crystal, space group, case, method, remark, result
nitrided SiO2/4H-SiC (polar faces), -, C atom (bonded to 1 C at 1.65 Å and 3 Si at 1.92 to 1.93 Å; bonded to the added C; 6.3 Å into the 4H-SiC from the interface at the Si face (0001) of 4H-SiC) at C on Si's site (charge 0; 5.8 Å into the 4H-SiC from the interface at the Si face (0001) of 4H-SiC) in a stack, r2SCAN ΔSCF on HSE06 geometries, atoms' shifts narrowly missed their lab check; one small model of the interface, shift in the carbon 1s core-electron binding energy from its mean inside the pristine 4H-SiC 0.64 eV
the gas-phase dissociative electron attachment e⁻ + AlMe2(dmp) → AlMe2⁻ + dmp, -, dmp: 3-dimethylaminopropyl, r2SCAN-D4//ωB97X-D3(BJ), not checked against measurements, thermodynamic threshold energy at 0 K 3.36 eV
"dried amorphous SiO2 surface with strained, exposed Si and a free OH density of 1.4 nm⁻²", -, "C atom (in C3H5O2; bonded to 2 H and 2 C) of reacted EtCOOH (split into C3H5O2 (on Si) and H (on O)), coverage 0.69 per nm²", HSE06 ΔSCF on r2SCAN+rVV10 geometries, "not checked against measurements; one small patch, and a learned potential made the glass; the surface is metastable, as it has a lower form; other products may be lower", core-level C 1s binding-energy shift (relative to C bonded to 2 H and 2 C in gaseous EtCOOH) 0.04 eV
non-crystalline Si3N4 with 4.3 surface NH2 and 4.3 surface NH per square nanometer, -, "reaction [C5H7O2]* + Hf(MeCp)2Me2 → Me* + [C5H7O2]Hf(MeCp)2Me (Hf(MeCp)2Me2 = dimethylbis(methylcyclopentadienyl)hafnium) at a full inhibitor layer of acetylacetone (enol) (bound by Hacac + NH2* → C5H7O2* + NH3; 3.4 per nm²), less one molecule per cell,, 1.16 nm² cell, gas at 10 Pa", transition-state theory on HSE06-D3(BJ)//r2SCAN+rVV10, "not checked against measurements; from a constrained structure, not a true saddle; its edge-sharing tetrahedra may be unusually reactive; one patch of a glass that a learned potential made; the slab has a lower form; with estimated vibrations", log10(k/s⁻¹) from the adsorbed state at 250 °C -30.7
the gas-phase dissociative electron attachment e⁻ + TiCl(OMe)3 → Ti(OMe)3 + Cl⁻, -, -, ωB97M-V//ωB97X-D3(BJ), not checked against measurements, thermodynamic threshold energy at 0 K 0.57 eV
B-O5Ta2, No. 15, Ge substituting for Ta (Ge_Ta), r2SCAN with HSE06 band edges, the carriers may be the host's own; a charge may not be stable; the host's gap is unsure; the carriers probably lie mostly on the host's atoms; this method missed its lab check, (+1/0) CTL above the VBM 0.55 eV; (+1/0) CTL below the CBM 4.19 eV
I atom elimination from HfOI upon gas-phase electron capture to leave the HfO⁻ anion, -, -, r2SCAN-D4//ωB97X-D3(BJ), "not checked against measurements; includes a large, rough spin-orbit shift", thermodynamic threshold energy at 0 K 2.30 eV
anatase O2Ti, -, "Cr substituting for Ti (Cr_Ti), in its lowest form at each charge", r2SCAN meta-GGA, the supercell may bias an open shell's anisotropy; not checked against measurements, "rate of change of formation energy with (001) in-plane biaxial tensile strain at charge 0 0 meV/%; strain derivative of the defect formation energy for uniaxial stress along [100] (tensile strain positive), charge state 0, minimum over defect orientations -34 meV/%; rate of change of the formation energy with uniaxial-stress tensile strain along [100], q = 0, highest value over orientations 34 meV/%"